Simulation summary

A (11-20) slab of Nb2CP MAX phase (film thickness 6.5 Å) was studied in r2SCAN meta-GGA, where its vacuum work function equals 4.16 eV.
A two-dimensional crystal of CdSiS3 (P3m1) (2 layers thick) was studied in PBEsol+D3+SOC (remark: doubtful), where its vacuum work function equals 4.98 eV.
Within GGA-PBEsol, a (1 1 0) slab of PdPtFe2 (Pmmm) (film thickness 4.3 Å) is found to have a vacuum work function of 4.98 eV.
A (0 0 1) slab of IrNa4O4 (I4/m) (film thickness 4.7 Å) was studied in GGA-PBE, where its vacuum work function equals 3.07 eV.
The (010) surface of Pb2SSe (C2/m) (10.5 Å film) was studied in GGA-PBE, where its vacuum work function equals 4.27 eV.
Within AM05, a (1 0 0) slab of Mn2Ba2OSe2F2 (I4/mmm) (film thickness 8.5 Å) is found to have a vacuum work function of 2.52 eV.
Within WC, a (1 0 0) slab of Cu4Co (C2/m) (film thickness 3.7 Å) is found to have a vacuum work function of 4.84 eV.
Within DFT-LDA, a (1 1 0) slab of Al2NiMn (P4/mmm) (film thickness 7.8 Å) is found to have a vacuum work function of 4.87 eV.
A (10-10) slab of silver subfluoride (P-3m1) (film thickness 12.5 Å) was studied in GGA-PBE, where its vacuum work function equals 4.97 eV.
Within GGA-PBE, the (0001) surface of WSn2 (P6222) (7.5 Å film) is found to have a vacuum work function of 4.28 eV.
A two-dimensional crystal of O1-cobalt dioxide (1 layer thick) was studied in DFT-LDA, where its vacuum work function equals 7.96 eV.
The (001) surface of NbGe2 (I4/mmm) (17.0 Å film) was studied in GGA-PBEsol, where its vacuum work function equals 4.21 eV.
A (11-20) slab of SnInAg (P3m1) (film thickness 6.9 Å) was studied in DFT-LDA, where its vacuum work function equals 4.33 eV.
A film, in (001) orientation, of Al2CuMg (≈11 Å thick, Al → In substitution at the outermost Al sites) was studied in GGA-PBEsol, where its vacuum work function equals 4.24 eV.
A two-dimensional crystal of Ge2SbAlSe5 (P3m1) (2 layers thick) was studied in rev-vdW-DF2 (remark: doubtful), where its vacuum work function equals 4.27 eV.
Within r2SCAN meta-GGA, a (1 0 0) slab of MnP-type palladium monosilicide (Pnma) (film thickness 8.3 Å) is found to have a vacuum work function of 4.94 eV.
The (100) surface of BaSrSi4 (I-4m2) (6.7 Å film) was studied in vdW-DF-cx, where its vacuum work function equals 2.83 eV.
Within GGA-PBEsol, a (1 1 0) slab of NbTiSi4 (F222) (film thickness 4.1 Å) is found to have a vacuum work function of 4.19 eV.
Experimentally, MoN (phase not stated) has a work function of 5.33 eV (capacitor top electrode material). Within GGA-PBE, the (10-10) surface of NiAs-type MoN (P63/mmc) (5.0 Å film) is found to have a vacuum work function of 4.93 eV.
As measured, TaC (Fm-3m) has a work function of 3.8 eV. A (11-20) slab of tantalum carbide (P63/mmc) (film thickness 7.4 Å) was studied in GGA-PBEsol, where its vacuum work function equals 4.24 eV.
A (1 0 0) slab of ordered NiGe0.5Si0.5 (Pmn21) (film thickness 10.2 Å) was studied in AM05, where its vacuum work function equals 4.45 eV.
In experiments on NiSi (Pnma), the work function is 4.82 eV. A (0 0 1) slab of B20 nickel monosilicide (P213) (film thickness 9.0 Å) was studied in GGA-PBE, where its vacuum work function equals 4.71 eV.
Within GGA-PBE, the (100) surface of Ti2CoNiSi2 (Pmn21) (7.3 Å film) is found to have a vacuum work function of 4.45 eV.
Within GGA-PBEsol, a film, in (100) orientation, of AlGa2Ta (around 8 Å in thickness) is found to have a vacuum work function of 4.51 eV.
A (1 1 0) slab of NiMoSi (F-43m) (film thickness 5.9 Å) was studied in r2SCAN meta-GGA, where its vacuum work function equals 4.44 eV.
Within GGA-PBEsol, the (11-20) surface of HfVN2 (P-6m2) (5.3 Å film) is found to have a vacuum work function of 2.89 eV.
Within r2SCAN meta-GGA, a (0 0 1) slab of Zr2HfN3 (I4/mmm) (film thickness 20.6 Å) is found to have a vacuum work function of 2.02 eV.
A (11-20) slab of CuCoSi4 (R-3m) (film thickness 7.7 Å) was studied in GGA-PBE, where its vacuum work function equals 4.57 eV.
Within DFT-LDA, a two-dimensional crystal of TaGaTe4 (P2/m) (1 layer thick) is found to have a vacuum work function of 5.05 eV.
A sheet of MoSTe (R3m) (2 layers) was studied in rev-vdW-DF2 (remark: doubtful), where its vacuum work function equals 6.07 eV.
Within GGA-PBE, a film, in (0001) orientation, of iron (≈10 Å thick, Fe → Co substitution at the outermost Fe sites) (remark: doubtful) is found to have a vacuum work function of 5.10 eV.
Within optB88-vdW, a two-dimensional crystal of VHfS4 (P2/m) (1 layer thick) is found to have a vacuum work function of 6.05 eV.